{"formula": "bare W(110)", "case": "surface W atom (bonded to 2 H and 10 W; level with the adsorbate-free surface's top heavy atom) beside reacted H2 (split into 2 × H (on W)), coverage 0.88 per nm²", "xc": "r²SCAN on r²SCAN+rVV10 geometries", "remark": "other products may be lower", "Bader charge of W (ground state) [e]": 0.32, "Bader charge of W (with the core hole, counting its charge) [e]": -0.27}